## rhombohedral lead zinc tin selenide Pb2ZnSnSe4 [#166]
DFT (PBEsol) results
incompressibility: 59 GPa

## tetragonal tantalum vanadium carbide Ta2VC3 [#123]
DFT (PBEsol) results
incompressibility: 331 GPa

## monoclinic ordered GaP0.5Sb0.5 [#12]
DFT (PBEsol) results
incompressibility: 76 GPa

## cubic magnesium hafnium carbide MgHf3C4 [#221]
MACE-MPA-0 (machine-learned potential) results
incompressibility: 212 GPa

## orthorhombic scandium aluminum nitride Sc6AlN7 [#71]
PET-OMAD-S (machine-learned potential) results
incompressibility: 201 GPa

## trigonal Pd-Ag-Sn compound Pd2AgSn2 [#156]
PET-OMat-S (machine-learned potential) results
incompressibility: 96 GPa

## rhombohedral potassium aluminum sulfide KAlS2 [#166]
PET-OMAD-S (machine-learned potential) results
incompressibility: 55 GPa

## cubic potassium barium vanadium oxide KBaV2O6 [#225]
hybrid DFT (HSE06) results
incompressibility: 204 GPa